DFT results

[rev-vdW-DF2] surface reaction Mo(C6H6)(CO)_ads → Mo(CO)_ads + C6H6_ads over Mo(110) (remark: this method puts whole depositions too far uphill; close to its periodic image, so may depend on the cell's size): ΔE of reaction with adsorbates at infinite separation = 0.44 eV
[r²SCAN+rVV10] p(2×2) asymmetric-dimer reconstruction of clean Si(100), surface Si atom (bonded to 3 Si, and to Ta of the adsorbate; 0.4 Å below the adsorbate-free surface's top heavy atom) beside intact adsorbed TaCl5, coverage 0.85 per nm² (remark: partly dissociated, with a bond stretched by over 18%; at best metastable, as a reacted form is lower): smallest bonded Si–Si distance = 2.33 Å, longest Si–Si bond length = 2.36 Å, bond length between surface Si and adsorbate Ta = 2.64 Å
[LAK on r²SCAN geometries] reduced-density amorphous InGaZnO4 (ρ = 4.75 g cm⁻³), Zn atom (neighbours O at 1.84, 1.85 and 1.93 Å; nearest metal In at 2.95 Å; 3.83 Å from the defect) at interstitial H (charge +1; as a hydroxyl; nearest metals In at 2.6 Å, In at 2.6 Å, Zn at 3.7 Å, Zn at 3.7 Å and Zn at 3.8 Å) (remark: such values missed their lab check; a learned potential made the glass): zinc-67 quadrupolar coupling C_Q = 56.5 MHz, EFG asymmetry parameter η = 0.33
[B2GP-PLYP-D3(BJ)//ωB97X-D3(BJ)] gas-phase dissociative electron attachment e⁻ + AlMe2(NCO) → AlMe2⁻ + NCO (remark: not checked against measurements): thermochemical reaction threshold ΔE(0 K) = 4.76 eV
[a collision-limit estimate on ωB97M-V//PBE0-D3(BJ)] gas-phase reaction NBr2 → NBr + Br (remark: not checked against measurements): upper limit of log10 k∞ (k∞ in s⁻¹) at 200 °C = -0.2, upper limit of log10 k∞ (k∞ in s⁻¹) at 300 °C = 2.6, upper limit of log10 k∞ (k∞ in s⁻¹) at 400 °C = 4.5
[r²SCAN-D4//ωB97X-D3(BJ)] the gas-phase dissociative ionization e⁻ + nBuSH → CH2CH2SH⁺ (rearranged) + C2H5 + 2 e⁻, parent molecule: 1-butanethiol (remark: not checked against measurements): thermochemical reaction threshold ΔE(0 K) = 10.07 eV
[DD-r²SCAN] monoclinic HfO2 (P21/c), C on O's site, on the O site with 3 Hf neighbours at a mean 2.08 Å, net spin 0 μB at charge +4 and 1 μB at charge +3, in a metastable form at charge +3 (remark: it has rearranged away from the named sites): total mass-weighted distortion ΔQ (+4/+3) = 2.61 amu^½ Å, largest atom displacement on changing charge state, +4/+3 = 0.18 Å
[DD-PBE0 on HSE06 geometries] alpha-quartz SiO2 (P3221), Sn on Si's site next to interstitial F, charge 0, spin 1/2, about C1 symmetry, nucleus: F with 1 Sn at 2.02 Å and 1 O at 2.06 Å, part of the defect, 2.06 Å from the atom with the most spin (remark: HSE06, which gave the structure, may spread the hole too far): Fermi contact hyperfine constant for ¹⁹F = 360 MHz, anisotropic hf coupling A_aniso of ¹⁹F (A∥ = A_iso + 2A_aniso) = 447 MHz, integrated spin magnetization in the atom's Voronoi volume = 0.216 electrons
[optB88-vdW//rev-vdW-DF2] surface reaction SiHI3* → SiI3* + H* on the Ni-terminated δ-Ni2Si(100) surface (axes b < a < c) (remark: the same calculation in rev-vdW-DF2 missed its lab check; it probably has a faster way to split): ETS − EIS, with the adsorbed reactant as initial state = 0.02 eV, energy of the activated complex relative to the reactant in the gas phase = -2.31 eV
[harmonic transition-state theory on RPBE//rev-vdW-DF2] CH3CH(CH3)O* dissociation to CH3C(CH3)O* + H* at the (111) surface of rhodium: decadic logarithm of the forward rate coefficient in s⁻¹ at 200 °C = 6.2, decadic logarithm of the forward rate coefficient in s⁻¹ at 300 °C = 7.3, decadic logarithm of the forward rate coefficient in s⁻¹ at 400 °C = 8.2, log10 kb (s⁻¹ per site, unit coverages) at 300 °C = 7.7
[PBE0-D3(BJ)] gaseous [GaH2(NEtMe)]2: d_Ga-H (central atom-ligand bond) = 1.558 Å, smallest Ga-N interatomic distance, central atom to ligand = 2.016 Å, upper end of the range of central Ga to ligand N distances = 2.019 Å, partial charge on the central Ga from IAO population analysis = 0.50 e, net Bader charge on the Ga center = 1.35 e, central atom–central atom distance = 2.872 Å
[RPBE//rev-vdW-DF2] elementary step SiH2OC(CH3)(CHC(CH3)(O))(ads) → acac(ads) + SiH2(ads) on the Ir(111) surface, acac: acetylacetonate (remark: not checked against measurements; a pose with a barely broken bond is lower): ΔE of reaction with adsorbates at infinite separation = -0.02 eV
[HSE] In3AlAs4 (P-43m), interstitial O, an ordered alloy: nearest-neighbor O-Al distance (charge state 0) = 1.70 Å
[r²SCAN with a full core hole] amorphous In-Ga-Zn oxide (In:Ga:Zn = 4:1:1), O atom (neighbours In at 2.10 Å (which has 5 O), In at 2.19 Å (6 O), In at 2.27 Å (6 O), In at 2.33 Å (6 O)), defect-free, quenched sample 2, 1 eV broadening, energy scale calibrated to ZnO's measured peak (remark: such values missed their lab check; a learned potential made the glass): O K-edge XANES onset energy at σ = 0.25 Mb = 531.42 eV, center of gravity of the O K-edge absorption from 528 to 548 eV = 538.15 eV, E_peak (O K-edge XAS, peak 1 of 2) = 533.3 eV, O K-edge absorption peak energy (2nd of 2 peaks) = 538.6 eV
[r²SCAN] corundum (Al2O3), vacancy–carbon complex (V_O–C_O), charge +2: net Bader charge of one oxygen atom located 3.8 Å from the centre of the defect = -1.68 e
[rev-vdW-DF2] RuCl adsorbed on Ru(0001) precovered with 11.8 O per nm², 1.02 nm² cell: sum of net atomic Bader charges over the adsorbate = 0.77 e, adsorbate-induced work function change = -0.11 eV, maximum harmonic vibrational wavenumber of the adsorbate = 402 cm^-1
[r²SCAN] heavily N-doped 4H-SiC (P6_3mc) with 6.25% substitution on the C sublattice (3.0×10²¹ cm⁻³), periodic array of neutral dopants, site beside 4 Si (quasi-cubic), at the undoped r2SCAN lattice, site symmetry 3m (remark: not checked against measurements; another form is close in energy, and other methods may prefer it): (c − c₀)/c₀ expected on cell optimisation = -0.189 %, lattice strain perpendicular to the c axis upon cell relaxation = -0.170 %, dopant-induced linear strain normalized to dopant density = -0.58 Å³, theoretical lattice-strain component of ΔEg upon doping = 0.001 eV
[r²SCAN ΔSCF on HSE06 geometries] amorphous HfO2 on amorphous InGa3Zn2O8, Hf atom (bonded to 5 O at 1.98 to 2.13 Å; 1.4 Å into the amorphous HfO2 from the interface) in a stack (remark: atoms' shifts narrowly missed their lab check; one small model of the interface; the frozen core made Hf's shifts 21% too large in test molecules): Hf 4f XPS peak shift towards higher binding energy from the average position inside the amorphous HfO2 = 0.01 eV
[r²SCAN+rVV10//rev-vdW-DF2] tetragonal WSi2(112) slab, Si-terminated, with adsorbed atomic O (remark: the same calculation in rev-vdW-DF2 missed its lab check; the surface itself rearranges): formation energy relative to H2O(g) and H2(g) = -1.07 eV
[r²SCAN+rVV10] zinc- and titanium-codoped wurtzite GaN, with 16.7% and 16.7% of cation sites occupied, respectively, stress-free, one quasi-random Ga32Zn8Ti8N48 cell, uniform polarization reversal through the layered hexagonal structure (remark: this method missed its lab check; real films switch at far lower fields): intrinsic coercive field for forward switching, from the steepest slope of the energy path = 28.4 MV/cm, intrinsic coercive field from the maximum slope of the switching path, backward = 28.6 MV/cm
[r²SCAN+rVV10] lithium- and hafnium-codoped wurtzite AlN, with 12.5% and 25% of cation sites occupied, respectively, stress-free, one quasi-random Al30Hf12Li6N48 cell, single domain (remark: not checked against measurements): elastic stiffness constant C11 = 281 GPa, elastic stiffness constant C12 = 132 GPa, elastic stiffness constant C13 = 123 GPa, elastic stiffness constant C33 = 161 GPa, elastic stiffness constant C44 = 104 GPa
[r²SCAN] Al0.75Sc0.25N in the sodium chloride structure with Zn occupying 2.08% of the cation positions and O occupying 2.08% of the anion positions, stress-free, one quasi-random Al35Sc12ZnN47O cell (remark: the same calculation in r2SCAN+rVV10 missed its lab check): energy relative to the wurtzite phase = 210.4 meV per formula unit
[transition-state theory on r²SCAN+rVV10] native oxide of tungsten, modeled as amorphous WO3 with 4.1 OH per nm², reaction [C4H12NSi]H* + Ru(EtCp)2 → [C4H12NSi]Ru(EtCp)* + EtCpH (Ru(EtCp)2 = bis(ethylcyclopentadienyl)ruthenium) at a full inhibitor layer of bis(dimethylamino)dimethylsilane (bound by SiMe2(NMe2)2 + 2 H* → SiC4H13N* + C2H7N; 2.0 per nm²), 1.46 nm² cell, gas at 10 Pa (remark: not checked against measurements; a structure isn't fully relaxed; from a constrained structure, not a true saddle; one patch of a glass that a learned potential made; with estimated vibrations): kB T² d ln k/dT for the reaction from the adsorbed state at 250 °C = 4.81 eV, log10 of the prefactor of the reaction from the adsorbed state in s⁻¹ at 250 °C = 13.2, log10[k(250 °C)/s⁻¹] for the adsorbed precursor state reacting = -33.2, log10 of the fraction of impinging molecules that react at 250 °C = -44.7
[RPBE on rescaled r²SCAN geometries] NiSi2 (Fm-3m), freestanding [110]-oriented nanowire, 0.81 nm in diameter,, 15 atoms per repeat, as Ni5Si10, 300 K, current along the wire (remark: not checked against measurements; run without spin, though it may be magnetic): ballistic conductance = 4.09 G₀, area-normalized ballistic conductance = 0.598 ×10¹⁵ S/m², specific ballistic conductance (G/A) divided by its bulk value = 1.00, relative conductivity σ/σ_bulk (constant-τ approximation, same τ for both) = 0.728
[CCSD(T)//ωB97X-D3(BJ)] the gas-phase dissociative electron attachment e⁻ + CoCp(CO)2 → CoCp(CO)⁻ + CO (remark: not checked against measurements; some of this molecule's thresholds have a large triples correction): thermochemical reaction threshold ΔE(0 K) = 0.83 eV
[r²SCAN+rVV10] Cr-substituted polar orthorhombic Hf0.5Zr0.5O2 with Cr on 6.25% of cation sites and 1.56% of the O sites vacant to compensate it, stress-free, one quasi-random Hf15Zr15Cr2O63 cell, uniform polarization reversal with the polar and spacer layers swapping roles (remark: not checked against measurements; the band's highest image may be no saddle; another path to the same state is lower): transition-state energy for polarization switching, relative to the initial polar state = 90.9 meV per formula unit
[ωB97X-D3(BJ)] gaseous MoMe6, name: hexamethylmolybdenum: Hirshfeld charge of the molybdenum atom = 0.73 e, charge per CH3 ligand (Hirshfeld) = -0.12 e
[HSE06 on r²SCAN geometries] amorphous In-Ga-O with In:Ga = 1:2, O atom (bonded to 1 In and 2 Ga; 3.22 Å from the defect) (the lower in coupling of 2 such) at an O vacancy holding one H (charge +1; as H on metal; the missing O was bonded to 1 In and 2 Ga; nearest metals Ga at 1.9 Å, Ga at 2.0 Å, In at 2.3 Å, In at 3.3 Å and Ga at 3.5 Å) (remark: such values missed their lab check; a learned potential made the glass): ¹⁷O quadrupole coupling constant (C_Q) = -5.53 MHz
[r²SCAN+rVV10] antipolar orthorhombic (Pbca) Hf0.5Zr0.5O2 co-doped with 3.12 cat.% La and 3.12 cat.% Ta, stress-free, one quasi-random Hf15Zr15LaTaO64 cell: average Bader charge of La = 2.15 e, average Bader charge of Hf = 2.73 e, average Bader charge of Zr = 2.69 e, average Bader charge of Ta = 3.04 e, average Bader charge of O = -1.35 e
[PBEsol on HSE06 geometries] zinc-blende SiGe (F-43m), vacancy of Si, an ordered alloy, charge -1, spin 3/2, about Td symmetry: spin population summed over all Ge atoms = 1.82 electrons, spin population summed over all Si atoms = 1.18 electrons
[transition-state theory on ωB97M-V//r²SCAN+rVV10] a-Si3N4 slab terminated by NH2 (4.3 nm⁻²) and NH (4.3 nm⁻²), reaction N-H* + Hf(NMe2)4 → N-Hf(NMe2)3* + HNMe2 (Hf(NMe2)4 = tetrakis(dimethylamido)hafnium) at a full inhibitor layer of butanoic acid (bound by nPrCOOH + NH2* → C4H7O2* + NH3; 4.3 per nm²), less one molecule per cell,, 1.16 nm² cell, gas at 10 Pa (remark: not checked against measurements; an unconfirmed saddle; its edge-sharing tetrahedra may be unusually reactive; one patch of a glass that a learned potential made; the separated products may be too high; the slab has a lower form; with estimated vibrations): lg(r_net / s⁻¹) per site, competing pathways excluded, T = 150 °C = -18.2, lg(r_net / s⁻¹) per site, competing pathways excluded, T = 250 °C = -16.0, lg(r_net / s⁻¹) per site, competing pathways excluded, T = 350 °C = -14.5
[rev-vdW-DF2] the reaction C2* → 2 C* on Ru/Si-terminated CsCl-type RuSi(110) (remark: not checked against measurements): ΔE of reaction with adsorbates at infinite separation = 0.04 eV